According to r2SCAN+SOC, a neutral H interstitial in SrCa3Au4 (P4/mmm) (32-atom cell) has a D(E) averaged from about 0.4 eV below to about 0.4 eV above EF of 0.524 states/eV per atom.

According to PBEsol, triclinic RaI4 (P-1, no. 2) has an atomic volume of 42.5 Å³/atom.

According to r2SCAN+SOC, tetragonal silver tetrabromomercurate (I-4, no. 82) has a formation energy from the elements of -0.58 eV atom⁻¹.

According to PBEsol, Ti substituting for Ta (6-fold site) in ZrTa2 (P63/mmc) (1 in 24) has a ΔE_sub of 0.21 eV.

According to rev-vdW-DF2, Ti3Ta2NbRu6 (I4/mmm) has a D(E) averaged from about 0.4 eV below to about 0.4 eV above EF of 1.127 states/eV per atom.

At the PET-MAD-S 1.6 (machine-learned potential) level, a neutral silicon vacancy (VSi) (next to 5 Si, 2 Ti, 2 W and 1 Zr) in orthorhombic ZrTiW2Si8 (C222, no. 21) (24-site supercell, all Δμ = 0 relative to the elemental phases) shows a formation energy of 1.20 eV.

According to r²SCAN, the (100) surface of tetragonal MoNi8 (I4/mmm, no. 139) (film 14.9 angstroms in thickness) (remark: doubtful: it includes the strain energy of another functional's geometry) has a surface energy γ of 2.61 J m⁻².

At the PBEsol+DMFT level, the (110) surface of cubic TiCrIrZn (F-43m, no. 216) (film 8.5 angstroms in thickness) shows a calculated bandgap energy of 0.00 eV.

According to rev-vdW-DF2, hexagonal TaWMoP3 (P-6m2, no. 187) has a D(E) averaged from about 0.4 eV below to about 0.4 eV above EF of 0.429 states/eV per atom.

At the PBEsol level, a silicon substitutional on phosphorus (SiP) in monoclinic MgSnP2O8 (C2/m, no. 12) (1/6 substitution) shows a total spin magnetic moment of the cell of 1 Bohr magnetons and a largest atomic spin magnetic moment of 0.436 Bohr magnetons.

According to optB88-vdW, ScRhPt2 (C2/m) has a D(E) averaged from about 0.4 eV below to about 0.4 eV above EF of 0.793 states/eV per atom.

At the PBEsol level, an iron substitutional on nickel (FeNi) in cubic MgCeNi4 (F-43m, no. 216) (1/32 substitution) shows a ΔE_sub of 0.88 eV.

According to PBEsol, a silicon substitutional on titanium (SiTi) in cubic Ti3Sn (Pm-3m, no. 221) (1/24 substitution) has a ΔE_sub of -0.52 eV.

At the optB86b-vdW level, triclinic NaMg7C12 (P1, no. 1) (pair arrangement: intermediate) (remark: doubtful: the cells may be in different spin or electronic states, so their differences needn't come from the stated change) shows a calculated maximum gap around the Fermi energy of 1.469 eV.

At the rVV10 level, a chromium substitutional on molybdenum (CrMo) (site 1 of 3) in trigonal Mo3SnS7Te (P3m1, no. 156) (1/9 substitution) shows a D(E) averaged from about 0.4 eV below to about 0.4 eV above EF of 0.157 states/eV per atom, a total spin magnetic moment of the cell of 0.002 Bohr magnetons and a largest atomic spin magnetic moment of 0.890 Bohr magnetons.

According to r²SCAN, the (11-20) surface of hexagonal MnNiSn (P6_3/mmc, no. 194) (film 4.3 angstroms in thickness) has a ⟨dNN⟩ of 2.610 Å, a distance between the top and bottom atomic planes of the slab of 2.836 Å and a separation of the closest pair of atoms of 2.603 Å.

According to r²SCAN, monoclinic CaBiSbO4 (Cm, no. 8) has a longitudinal wave velocity of the polycrystalline aggregate of 3.672 km s⁻¹, a S-wave velocity of the polycrystalline material of 2.105 km s⁻¹ and an elastic-constant Debye temperature TD of 271.9 K.

According to PBEsol, a vanadium substitutional on tantalum in monoclinic ZrTiTa2Si8 (C2, no. 5) (1/6 substitution) has a D(E) averaged from about 0.4 eV below to about 0.4 eV above EF of 0.434 states/eV per atom.

At the HSE06 level, orthorhombic HfZr2N (Immm, no. 71) shows a calculated bandgap energy of 0.00 eV.

According to HSE06, tetragonal LiSrSb (P4/nmm, no. 129) has a Hill shear modulus of 25.66 GPa, a Hill-averaged Young's modulus of 62.03 GPa, an elastic stiffness c11 of 76.86 GPa, an elastic stiffness c12 of 13.65 GPa, an elastic stiffness c13 of 23.59 GPa and an elastic stiffness c33 of 47.89 GPa.

At the r²SCAN level, cubic Ba2As (Fm-3m, no. 225) shows a D(E) averaged from about 0.2 eV below to about 0.2 eV above EF of 0.615 states/eV per atom and a Fermi velocity averaged over the Fermi surface of 4.097 10⁵ m/s.

According to r2SCAN+SOC, orthorhombic Ti3InN (Cmmm, no. 65) has a D(E) averaged from about 0.4 eV below to about 0.4 eV above EF of 0.633 states/eV per atom.

At the PBEsol level, Co substituting for Ti in a sheet of TiZrTaSe6 (1 in 4) shows a work function φ of 5.09 eV.

According to PBEsol, a neutral manganese vacancy (VMn) (site 2 of 3) in rhombohedral Mn5O8 (R-3m, no. 166) (26 atoms per supercell) has a D(E) averaged from about 0.4 eV below to about 0.4 eV above EF of 0.284 states/eV per atom, a spin polarization ratio near the Fermi energy of -56.72 %, a total spin magnetic moment of the cell of 27 Bohr magnetons and a largest atomic spin magnetic moment of 3.916 Bohr magnetons.

According to PBEsol, a neutral sulfur vacancy (VS) (site 5 of 5) in a sheet of WMo2S5Te (27-site supercell, all Δμ = 0 relative to the elemental phases) has a formation energy of 2.96 eV.

At the MS2 level, cubic Hf3ZrCN3 (Pm-3m, no. 221) shows a D(E) averaged from about 0.4 eV below to about 0.4 eV above EF of 0.280 states/eV per atom.

At the r2SCAN+D3(BJ) level, monoclinic HfSn2S2Se4 (C2/m, no. 12) shows a reciprocal of the direction-averaged inverse hole effective mass of 0.482 m₀.

According to HSE06, hexagonal Li2Ba2SbBi (P-6m2, no. 187) has an atomic volume of 32.6 Å³/atom.

At the r²SCAN level, Fe2Co3Pt3Ni4 (P-1) shows a formation energy from the elements of -0.11 eV atom⁻¹.

At the r2SCAN+rVV10 level, the (100) surface of orthorhombic MnZn2N3 (Cmc2_1, no. 36) (film 4.7 angstroms in thickness) (remark: not the ground state) shows an E_vac − E_CBM of 4.10 eV.

According to LC-ωPBE, a neutral phosphorus interstitial (P_i) in monoclinic CaGeP2O8 (C2/c, no. 15) (48 atoms per supercell) has a calculated energy gap between occupied and unoccupied states of 7.466 eV, a total spin magnetic moment of the cell of 1 Bohr magnetons and a largest atomic spin magnetic moment of 0.268 Bohr magnetons.

At the HSE06 level, a neutral Se vacancy (3-fold site) in Cs2SrSn2Se4 (C2/m) (27-atom cell) shows a calculated maximum gap around the Fermi energy of 0.991 eV and a calculated energy gap between occupied and unoccupied states of 0.502 eV.